Computed values

PBEsol gives a (100)-oriented surface of CoHfSi in No. 139 (slab thickness = 5.5 Å) an electron work function of 4.24 eV.

WC predicts that a (110)-oriented surface of SnZr₂ in No. 139 (slab thickness = 13.1 Å) has an electron work function of 3.90 eV.

HSEsol predicts that the (010) surface of WTi2VC4 in C2/m (7.5 Å film) has an electron work function of 4.13 eV.

r²SCAN gives a (010)-oriented surface of Pd₃Ti₂ in No. 63 (slab thickness = 4.7 Å) an electron work function of 4.37 eV.

PBEsol predicts that the (110) surface of Nb2Ru3Al in P4/mmm (8.7 Å film) has an electron work function of 4.52 eV.

MGGAC gives a (100)-oriented surface of AuRhZr in No. 107 (slab thickness = 8.5 Å) an electron work function of 3.93 eV.

BEEF-vdW gives a two-dimensional (2D) nanosheet of Ag₂Cl₆Rh in No. 148 (2-layer slab) an electron work function of 7.08 eV.

r²SCAN predicts that the (100) surface of SrAg2SbAs in P4/nmm (4.6 Å film) has an electron work function of 4.28 eV.

PBEsol gives a (110)-oriented surface of CuIn₄Y₅ in No. 123 (slab thickness = 9.9 Å) an electron work function of 3.48 eV.

BEEF-vdW gives a (110)-cut slab of Ag₅La₄Sr (approximately 8 Å thick, with Cd on the outermost Ag sites) an electron work function of 3.42 eV.

PBEsol predicts that a (110)-oriented surface of AgInPtSc in No. 216 (slab thickness = 9.3 Å) has an electron work function of 4.18 eV.

Measurements on Te (P3121) find a work function of 4.8 eV (approximate value). HSE06 predicts that a (001)-oriented surface of Te in No. 221 (slab thickness = 6.5 Å) has an electron work function of 4.87 eV.

PBEsol gives the (110) surface of FeCoAl2 in Fm-3m (8.0 Å film) an electron work function of 4.85 eV.

r²SCAN gives a (10-10)-oriented surface of CoMo₂Ni₂Si₄ in No. 164 (slab thickness = 13.0 Å) an electron work function of 4.74 eV.

AM05 gives the (010) surface of HfTiGe4 in Amm2 (5.6 Å film) (remark: doubtful: the cells may differ in a second way, such as a distortion that only some of them made, so their differences needn't come from the stated change) an electron work function of 4.18 eV.

vdW-DF gives a (110)-oriented surface of Mg₂ScZn in No. 99 (slab thickness = 13.3 Å) an electron work function of 2.94 eV.

PBEsol gives a (10-10)-oriented surface of Ca₄SnZn₃ in No. 166 (slab thickness = 7.5 Å) an electron work function of 3.05 eV.

r²SCAN predicts that a (100)-oriented surface of Cu₂La₃Sn₂ in No. 71 (slab thickness = 8.8 Å) has an electron work function of 3.14 eV.

WC gives a (010)-oriented surface of Ag₂Cr₂S₆Si in No. 12 (slab thickness = 5.1 Å) (remark: not the ground state) an electron work function of 4.77 eV.

LDA gives a (11-20)-oriented surface of Al₂N₂Ti₃V in No. 156 (slab thickness = 5.9 Å) an electron work function of 3.51 eV.

r²SCAN predicts that the (11-20) surface of RuNi3Cu2 in P3m1 (5.1 Å film) (remark: doubtful) has an electron work function of 4.35 eV.

optPBE-vdW predicts that a (110)-oriented surface of Ir₄NiRh₅ in No. 123 (slab thickness = 7.6 Å) has an electron work function of 5.49 eV.

rMGGAC predicts that a (010)-oriented surface of CrV in No. 74 (slab thickness = 8.1 Å) has an electron work function of 4.81 eV.

HSE06 gives a (10-10)-oriented surface of PtRu₄ in No. 194 (slab thickness = 4.7 Å) an electron work function of 5.11 eV.